First-principles data

With HISS, we obtain for Mg$_{2}$ZnSi [Amm2, No. 38] a theoretical E$_{g}$ of 0.00 eV.
With SG4, we obtain for the (100) surface of ScNiC2 [P4/nmm] (10.0 Å film) a N(E) within ~0.2 eV of E$_{F}$ of 0.471 states/eV per atom.
With MGGAC, we obtain for CuAs$_{2}$Se [P3m1, No. 156] a N(E) within ~0.2 eV of E$_{F}$ of 0.387 states/eV per atom and an average v$_{F}$ of 5.513 10⁵ m/s.
With HSE06, we obtain for Ca2SiO4 [C2/c] a theoretical E$_{g}$ of 6.21 eV.